DFT results

PBEsol + harmonic transition-state theory on rescaled r2SCAN geometries and vibrations predicts that F migration by the interstitial mechanism in Al3Sc (space group Pm-3m) (under 1 bar of F2, as if the solution stayed dilute and no compound formed) (remark: not checked against measurements; beyond the dilute limit, so only a formal value) has a base-10 logarithm of the permeability in atoms per meter per second at 100 °C of 37.1, a base-10 logarithm of the permeability in atoms per meter per second at 400 °C of 28.9 and a base-10 logarithm of the permeability in atoms per meter per second at 800 °C of 25.1.